Simulation summary

1. Ga3B4P7 (I-4m2, No. 119): MACE-MPA-0 (machine-learned potential) lowest zone-center optical phonon frequency (negative if imaginary) 71.49 1/cm
2. ordered GaAs0.5Sb0.5 (P3m1, No. 156), pressurized to 8 GPa: r2SCAN lowest zone-center optical phonon frequency (negative if imaginary) 30.68 1/cm
3. ReWS2Se2 (Cm, No. 8): r2SCAN+rVV10 average distance from the Re site to its 6 nearest neighbors 2.453 Å
4. Y2ZrC3 (I4/mmm, No. 139): HSE06 calculated energy band gap 0.00 eV
5. HfZr3Se6Te2 (P3m1, No. 156), +1.5% (0001) biaxial strain: HSE06+D3(BJ) V/N 25.4 Å³ per atom
6. HfTiS3Se (Cm, No. 8): LDA density of states within about 0.2 eV of the Fermi energy 0.142 states/eV per atom
7. Zr4AgAl3 (I4/mmm, No. 139): r2SCAN E_form -0.37 eV atom⁻¹
8. Mg4Mn4Si3Ge (I4mm): PBEsol (remark: not the ground state) lowest zone-center optical phonon frequency (negative if imaginary) 114.0 1/cm
9. As2ZrO5 (Cmc21): SevenNet-0 (machine-learned potential) (remark: without LO-TO splitting) highest phonon wavenumber at q = 0 (without LO–TO splitting) 726 1/cm
10. CaPd2P4 (I4/mmm, No. 139): r2SCAN (remark: without LO-TO splitting) highest phonon wavenumber at q = 0 (without LO–TO splitting) 547 1/cm
11. Mg2ZnO3 (Immm, No. 71): SevenNet-l3i5 (machine-learned potential) V/N 9.8 Å³ per atom
12. L12 AuCu3: MS-B86bl density of states within about 0.2 eV of the Fermi energy 0.259 states/eV per atom, average band velocity magnitude at E_F 8.566 10⁵ m/s